EAM (force field) predicts that PdPtNi₂ (R-3m, No. 166) has a volume per atom of 12.9 Å^3/atom. PET-OMAD-S (machine-learned potential) predicts that HfNb₃N₄ (P-6m2, No. 187) has a volume per atom of 10.7 Å^3/atom.